DFT results

## tantalum hemicarbide in P63mc, No. 186
DFT (PBEsol) results
ρ_calc: 15.14 g/cm^3
decomposition energy (negative if stable): 69 meV atom⁻¹
density of states at the Fermi level: 0.34 per eV per atom
experiment: Ta2C (phase not stated): density = 15.1 g/cm³ (298 K, specific gravity relative to water)

## BiRhS in P213, No. 198
r2SCAN meta-GGA results
ρ_calc: 9.65 g/cm^3
decomposition energy (negative if stable): -67 meV atom⁻¹
atomisation energy per atom: 4.03 eV per atom
experiment: density = 9.88 g/cm³ (pyrite-type derivative, 298 K, X-ray density)

## Hf12Mo3C14 in Cm, No. 8, no spin
r2SCAN meta-GGA results
ρ_calc: 12.01 g/cm^3
atomisation energy per atom: 7.75 eV per atom
density of states at the Fermi level: 0.271 per eV per atom

## SrPd3O4 in Pm-3n, No. 223
r2SCAN+rVV10 results
ρ_calc: 7.92 g/cm^3
decomposition energy (negative if stable): -99 meV atom⁻¹
atomisation energy per atom: 4.69 eV per atom

## Ta3O7Br in Cmcm, No. 63
r2SCAN meta-GGA results
ρ_calc: 7.26 g/cm^3
decomposition energy (negative if stable): 31 meV atom⁻¹
atomisation energy per atom: 6.95 eV per atom

## ScZn3As3 in P63mc, No. 186
r2SCAN meta-GGA results
ρ_calc: 5.48 g/cm^3
decomposition energy (negative if stable): 30 meV atom⁻¹
atomisation energy per atom: 3.02 eV per atom

## PtTi14As7Te14 in R-3, No. 148
r2SCAN meta-GGA results
ρ_calc: 6.43 g/cm^3
decomposition energy (negative if stable): 37 meV atom⁻¹
atomisation energy per atom: 4.30 eV per atom
density of states at the Fermi level: 0.47 per eV per atom

## barium aluminum niobate in P63mc, No. 186
r2SCAN meta-GGA results
ρ_calc: 6.02 g/cm^3
decomposition energy (negative if stable): 41 meV atom⁻¹
atomisation energy per atom: 6.31 eV per atom